Computed values

Boltzmann equation in r2SCAN gives trigonal Ge1 O6 Te1 Zn1 (P312) a fraction of the phonon thermal conductivity carried by interband tunneling at 300 K (r2SCAN BTE) of 3.20 %, a highest-to-lowest directional ratio of lattice thermal conductivity κl at 300 K obtained by solving the BTE with r2SCAN force constants of 1.62, a lattice contribution to the thermal conductivity along the least conducting axis at 300 K, calculated by solving the BTE with the r²SCAN functional of 5.52 W/mK, an average phonon broadening relative to mode frequency at 300 K from the BTE with the r2SCAN functional of 1.61 % and an average lattice thermal conductivity at 300 K (r2SCAN) of 7.8 W/mK.